Simulation summary

Crystal  Case  Theory  Remark  Result
clean germanium (001) surface with a 2×1 reconstruction  reaction Al (adatom) + Ge (top layer) → Al (top layer) + Ge (adatom) (an adatom's exchange into the top layer), 2.56 nm² simulation cell  rev-vdW-DF2//r2SCAN+rVV10  not checked against measurements  reaction energy ΔE 0.06 eV; reaction energy for forming the product at the most favorable site found 0.00 eV
amorphous SiO2 surface with an OH density of 4.1 nm⁻²  reaction O-H* + HfI4 → O-HfI3* + HI, 1.45 nm² periodic slab model  rev-vdW-DF2//r2SCAN+rVV10  not checked against measurements; one patch of a glass that a learned potential made; the slab has a lower form  energy of the adsorbed products relative to the separated reactants -0.70 eV; reaction energy between isolated reactants and isolated products -0.41 eV; energy cost of desorbing the volatile by-product 0.29 eV
reaction CHNH* → CH* + NH* on Mo/Si-terminated tetragonal MoSi2(110)  -  rev-vdW-DF2  not checked against measurements  energy change of the surface reaction, each species adsorbed on its own -1.01 eV
surface reaction CH3NH_ads → CH2NH_ads + H_ads on IrAl(110), Al/Ir termination  -  r2SCAN+rVV10//rev-vdW-DF2  not checked against measurements  energy change of the surface reaction, each species adsorbed on its own -0.35 eV
AlH(CH3)2Cl* + Rh(PF3)2* -> Rh(CH3)(PF3)2* + AlH(CH3)Cl* on Al/Rh-terminated RhAl (110)  -  optB88-vdW//rev-vdW-DF2  this method puts whole depositions too far uphill; a bond is so stretched that an adsorbate may be little more than its pieces  energy change of the surface reaction, each species adsorbed on its own 0.37 eV
I2* ⟶ 2 I* on CoSi2(111) with Si termination  -  optB88-vdW//rev-vdW-DF2  not checked against measurements  energy change of the surface reaction, each species adsorbed on its own -1.59 eV
the reaction TiBr2* → TiBr* + Br* on Si-terminated C49-TiSi2(021) (axes a < c < b)  -  optB88-vdW//rev-vdW-DF2  this method puts whole depositions too far uphill  energy change of the surface reaction, each species adsorbed on its own -0.31 eV
CH3CH2C(O)CHCHCHCH + O → CH3CH2C(O)CHCHCHC + OH reaction with all species adsorbed on Ru(0001)  -  rev-vdW-DF2  not checked against measurements  energy change of the surface reaction, each species adsorbed on its own 0.40 eV
MoCl4 + Si → MoCl3 + SiCl reaction with all species adsorbed on Mo(110)  -  RPBE//rev-vdW-DF2  this method puts whole depositions too far uphill  energy change of the surface reaction, each species adsorbed on its own 0.51 eV
reaction Rh(MeCp)* → Rh(cyclo[C(CH2)CHCHCHCH])* + H* on Rh(111)  -  rev-vdW-DF2  this method puts whole depositions too far uphill  energy change of the surface reaction, each species adsorbed on its own -0.25 eV
the reaction Sc(N(CH3)2)2* → Sc(CH3NCH2)(N(CH3)2)* + H* on Al/Sc-terminated Al3Sc(111)  -  optB88-vdW//rev-vdW-DF2  this method puts whole depositions too far uphill  energy change of the surface reaction, each species adsorbed on its own -0.02 eV
clean TiN (100) facet  reaction imidazole → N2C3H3* + H* (by N-H scission, with the H going to the surface's N), 1.16 nm² periodic slab model  r2SCAN+rVV10  not checked against measurements  energy of the adsorbed products relative to the separated reactants -0.79 eV
bare Co(0001)  reaction Ru(EtCp)2 → C14H17Ru* + H* (by C-H scission; Ru(EtCp)2 = bis(ethylcyclopentadienyl)ruthenium) at a full inhibitor layer of ethanol (bound by EtOH → C2H5O* + ½ H2; 5.4 per nm²), less one molecule per cell,, 1.47 nm² cell  rev-vdW-DF2//r2SCAN+rVV10  not checked against measurements; the reference layer relaxed to a lower form  energy of the adsorbed products relative to the separated reactants 0.30 eV
reaction 2 NH2* → NH3* + NH* on N-terminated ε-TaN(10-11)  -  rev-vdW-DF2  not checked against measurements  energy change of the surface reaction, each species adsorbed on its own 0.59 eV
monoclinic ZrO2(-111), hydroxylated (4.5 bridging OH per nm²)  reaction C4H12NSi* + H2 → C4H13NSi + H* at a full inhibitor layer of bis(dimethylamino)dimethylsilane (bound by SiMe2(NMe2)2 + H* → SiC4H12N* + C2H7N; 2.3 per nm²), 1.33 nm² periodic slab model  ωB97M-V//r2SCAN+rVV10  r2SCAN+rVV10 missed its lab check on layers' densities and losses  reaction energy between isolated reactants and isolated products 2.28 eV
bare W(110)  reaction HfCp(NMe2)3 → C11H22HfN3* + H* (by C-H scission; HfCp(NMe2)3 = (cyclopentadienyl)tris(dimethylamido)hafnium) at a full inhibitor layer of hexafluoroacetylacetone (enol) (bound by Hhfac → C5HO2F6* + ½ H2; 2.0 per nm²), 1.48 nm² cell  rev-vdW-DF2//r2SCAN+rVV10  not checked against measurements; a product has no bond to the surface, and might desorb  energy of the adsorbed products relative to the separated reactants -1.33 eV
CH3CC(ads) → CH2CC(ads) + H(ads) on Si-terminated NbSi2(10-12)  -  r2SCAN+rVV10//rev-vdW-DF2  not checked against measurements  energy change of the surface reaction, each species adsorbed on its own 0.21 eV
H-terminated Si0.5Ge0.5(100)-(2×1) surface with one H per dimer atom  etch step (*Ge)2(*SiH)GeH + F2(g) → (*Ge)2GeHF + *SiHF (F2 breaking the Ge-Si dimer bond), in-plane supercell area: 1.22 nm2  ωB97M-V//r2SCAN+rVV10  not checked against measurements; one random arrangement of the alloy  reaction energy from the separated reactants to the product -7.22 eV; ΔE_rxn (separated reactants → product, most favourable site found) -7.30 eV
*SiF2I → *SiFI + *F on t-WSi2(112) (tetragonal phase, Si-terminated)  -  RPBE//rev-vdW-DF2  not checked against measurements  energy change of the surface reaction, each species adsorbed on its own -0.12 eV
step in which adsorbed RuF5 and adsorbed AlCl3 react to give adsorbed AlCl3F and adsorbed RuF4 on Al-terminated RuAl(100)  -  optB88-vdW//rev-vdW-DF2  this method puts whole depositions too far uphill  energy change of the surface reaction, each species adsorbed on its own -2.23 eV
the reaction SiHF* → SiH* + F* on Co/Si-terminated CoSi(100)  -  rev-vdW-DF2  not checked against measurements  energy change of the surface reaction, each species adsorbed on its own 0.33 eV
dissociation of adsorbed cyclo[CH(O)CH2CHCHCHCH2CH2CH] into cyclo[CH2CH2CHCHCH2CHCHCH]* and O* on Cu(111)  -  rev-vdW-DF2  not checked against measurements  energy change of the surface reaction, each species adsorbed on its own -0.11 eV
CH2NCH(ads) → CH2NC(ads) + H(ads) on Ni-terminated δ-Ni2Si(100) (axes b < a < c)  -  rev-vdW-DF2  not checked against measurements  energy change of the surface reaction, each species adsorbed on its own 0.11 eV
(001)-(2×1) surface of Si, clean away from the reaction site  reaction Ga(CH3)2* → GaCH3* + CH3* (decomposition of an adsorbed fragment; the group's CH3 moves to a surface Si atom that is three or more bonds from its site, and its Ga atom bonds to a surface Si atom that is two bonds from its site) at the two atoms of one dimer (Si-Ga(CH3)2 and Si-CH3), 2.36 nm² simulation cell  r2SCAN+rVV10  not checked against measurements  reaction energy for forming the product at the most favorable site found -1.54 eV